[PBEsol] Ag2MgHgF6 in R-3, #148: electron band mass = 0.44 m_e
[PBEsol] Zr6Al2GaC3 in C2/m, -3% biaxial strain in the (001) plane, other dimensions held: lowest zone-centre optic mode frequency (negative when imaginary) = 101.1 cm⁻¹
[r2SCAN] Sc3Co2Ga in P4/mmm, #123, -3.6% uniaxial strain along [001]: unit cell dimension a = 3.235 Å, lattice parameter c = 9.476 Å, density ρ = 5.400 g/cc, mean nearest-neighbor separation = 2.736 Å, shortest Ga–X distance (X in the first shell) = 2.867 Å, longest Ga bond length in the first coordination shell = 3.235 Å
[HSE06] CsLiSeO4 in F-43m, #216: theoretical Eg = 6.14 eV